First-principles data

Formula  System  Method  Remark  Result
the reaction CoCp(CO)2* → CoCp(CO)* + CO* on Co/Si-terminated CoSi(100) precovered with 20.5 Co per nm²  1.56 nm² cell  optB88-vdW//rev-vdW-DF2  the same calculation in rev-vdW-DF2 missed its lab check on clean surfaces' barriers; a pose with a barely broken bond is lower; an adsorbate's ring lies on the surface, and has nearly left its metal; an adsorbed state may be short-lived; it may split as it lands; no saddle was found on the path  forward barrier on the proposed reaction coordinate, measured from the adsorbed reactant 0.01 eV
the reaction MoO2I2* → MoO2I* + I* on Mo(110) precovered with 5.3 I per nm²  1.12 nm² cell  optB88-vdW//rev-vdW-DF2  the same calculation in rev-vdW-DF2 missed its lab check on clean surfaces' barriers; the layer rearranges into a higher form than its reference, and a lower one may exist; no saddle, and the path may rise further  forward barrier on the proposed reaction coordinate, measured from the adsorbed reactant 0.62 eV; barrier along the proposed path, relative to the gas-phase reactant -2.54 eV
Si2Cl6(ads) → 2 SiCl3(ads) on NbSi2(10-12) (Si-terminated) with a preadsorbed F coverage of 13.7 nm⁻²  supercell area of 1.53 nm²  RPBE//rev-vdW-DF2  the surface itself rearranges; the barrier may be too high, as the path starts above the reactants' lowest state; the layer rearranges into a higher form than its reference, and a lower one may exist; may include a further rebuilding of the surface; no saddle, and the path may rise further; the reactant is unbound in this method, so this means little  forward barrier on the proposed reaction coordinate, measured from the adsorbed reactant 3.54 eV
the reaction AlH3(N(CH3)3)* → AlH2(N(CH3)3)* + H* on Al-terminated γ-TiAl(110) precovered with 6.6 I per nm²  1.37 nm² cell  RPBE//rev-vdW-DF2  the layer rearranges into a higher form than its reference, and a lower one may exist; it may split as it lands; the surface itself rearranges; may include a further rebuilding of the surface; no saddle was found on the path; the reactant is unbound in this method, so this means little; the top lies below the separated reactants or products  forward barrier on the proposed reaction coordinate, measured from the adsorbed reactant -0.02 eV
the reaction Al(CH3)2Cl* → Al(CH3)2* + Cl* on Al/Co-terminated CoAl(110) precovered with 6.6 Cl per nm²  0.91 nm² cell  RPBE//rev-vdW-DF2  an adsorbed state may be short-lived; the program warned about an electronic state; the layer rearranges into a higher form than its reference, and a lower one may exist; no saddle, and the path may rise further; the reactant is unbound in this method, so this means little  forward barrier on the proposed reaction coordinate, measured from the adsorbed reactant 0.49 eV
Ni(CO)4* → Ni(CO)3* + CO* on Al-terminated NiAl(100)  -  rev-vdW-DF2  this method missed its lab check; it probably has a faster way to split; no saddle, as the path falls straight to the products; the top lies below the separated reactants or products  forward barrier on the proposed reaction coordinate, measured from the adsorbed reactant -0.01 eV; barrier along the proposed path, relative to the gas-phase reactant -2.14 eV
the reaction BH3* → BH2* + H* on Ir(111) precovered with 3.1 acac per nm²  1.61 nm² cell, acac: acetylacetonate  optB88-vdW//rev-vdW-DF2  the same calculation in rev-vdW-DF2 missed its lab check on clean surfaces' barriers; an adsorbed state may be short-lived; the layer has a lower arrangement that the search missed; the search may have missed a lower arrangement of the layer; no saddle was found on the path; further bonds break past the saddle; the top lies below the separated reactants or products  forward barrier on the proposed reaction coordinate, measured from the adsorbed reactant 0.11 eV
surface reaction SiCl2CH3(ads) → SiClCH3(ads) + Cl(ads) on ScSi(010) with mixed Sc/Si termination (c < a < b)  -  r²SCAN+rVV10//rev-vdW-DF2  the same calculation in rev-vdW-DF2 missed its lab check; no saddle was found on the path; a reactant or product has no intact minimum; further bonds break past the saddle  forward barrier on the proposed reaction coordinate, measured from the adsorbed reactant 0.00 eV
the reaction SiH3CH3* → CH3* + SiH3* on Si-terminated CoSi2(111) precovered with 9.9 Cl per nm²  1.12 nm² cell  RPBE//rev-vdW-DF2  the surface itself rearranges; the layer has a lower arrangement that the search missed; may include a further rebuilding of the surface; no saddle, and the path may rise further; the reactant is unbound in this method, so this means little  forward barrier on the proposed reaction coordinate, measured from the adsorbed reactant 3.45 eV